DFT results

BiSbTe4Tl2 (C2/m), -0.75% uniaxial strain along [100] | PET-OMat-S (machine-learned potential) | strain energy: 0.119 meV/atom | uniaxial stress σ (positive in tension): -0.141 GPa
Hf2O8TiZr (C222), +1.5% biaxial strain in the (001) plane | DFT (r2SCAN) (remark: without LO-TO splitting) | highest phonon wavenumber at q = 0 (without LO–TO splitting): 827 1/cm
AgCo2La7 (P4/mbm) | DFT-PBE | lattice parameter along the a axis: 12.36 angstrom | c: 3.841 angstrom
Ge5Si (I-4m2) | DFT (r2SCAN) | computed band gap: 0.65 eV
MgO2Zn (Cm) | mBJ | electron band mass: 0.40 mₑ
Pd3AgCuIn (P3m1) | DFT-PBE | DOS near EF (about ±0.2 eV): 0.359 states/eV per atom
F6LiNa5 (P-3m1) | DFT (r2SCAN) | electron band mass: 0.64 mₑ
B2LiNaO4 (I-4), I-4 order with 33% unlike pairs | MACE-MPA-0 (machine-learned potential) | ΔHf: -2.38 eV/atom